DFT results

| Formula | Case | Functional | Remark | Bulk energy of the corresponding polymorph with respect to rutile (P42/mnm) [meV per cation] |
|---|---|---|---|---|
| substrate-free brookite-type TiO₂ film ((100) orientation, 2 cation layers) | indexed on a 9.2 × 5.4 × 5.1 Å cell, bare | HSE06 on r2SCAN+rVV10 geometries | not checked against measurements; these methods wrongly put other TiO2 phases below rutile | -41.7 |